Computed values

Formula, Case, Theory, Remark, Quadrupole coupling C_Q of ⁷¹Ga [MHz]
a-In-Ga-O (cation ratio In:Ga = 1:5), "Ga atom (bonded to 4 O at 1.81 to 1.94 Å), quenched sample no. 5, free of defects", r²SCAN with semicore states, such values missed their lab check; a learned potential made the glass, 26.8